Simulation summary

TaSiC2 (P3m1) / SevenNet-0 (machine-learned potential) / incompressibility: 209 GPa